Crystal	Symmetry	System	Functional	Remark	W–B interatomic distance (4 closest B neighbours) [Å]	W–As interatomic distance (6 closest As neighbours) [Å]
cubic BAs	F-43m	W interstitial defect, neutral	DFT-PBEsol	from a small supercell, whose images affect the defect strongly	2.15	2.56